Calculated properties

GeSi5N8 (Pm, #6) (+1.5% biaxial strain in (001), no Poisson relaxation) was studied in PET-OMAD-S (machine-learned potential), where its E(ε) − E(0) equals 7.781 meV per atom and its mean biaxial stress (tension positive) equals 7.490 GPa.
Within PBEsol, an ultrathin sheet of TaSn3Se8 (+2% equibiaxial in-plane strain) is found to have a work function Φ of 5.70 eV.
Within PBEsol, GdFeO3-type barium zirconium sulfide (+3% biaxial strain in (010), no Poisson relaxation) is found to have a CBM effective mass of 0.29 m_0.
TaNbW2 (C2/m) (C2/m order with 67% unlike pairs) was studied in WC, where its DOS near EF (about ±0.4 eV) equals 0.708 states/eV per atom.
K2NaAsCl6 (Fm-3m) (at 4 GPa) was studied in PBE, where its CBM effective mass equals 0.51 m_0.
anatase TiO2 (I41/amd) was studied in PBE, where its direction-averaged optical dielectric constant equals 6.590, its orientationally averaged refractive index in the long-wavelength limit equals 2.567 and its birefringence Δn (ne − no) equals -0.112. In the lab, it shows an electronic permittivity of 6.25 (anatase, at 600 nm), a refractive index of 2.49 (anatase) and a size of the birefringence of 0.073 (anatase, at 589 nm).
GeC7 (P-43m) was studied in PBE, where its lattice parameter along the a axis equals 3.870 Å, its theoretical density equals 4.491 g/cm3, its mean nearest-neighbour distance equals 1.656 Å, its distance from germanium to the closest atom in its first coordination shell equals 1.825 Å and its first-shell Ge bond distance (max.) equals 1.825 Å.
Within PBEsol, CoFe3 (P4/mmm, #123) (remark: without LO-TO splitting) is found to have a highest-frequency Γ mode without LO–TO splitting of 287 cm⁻¹.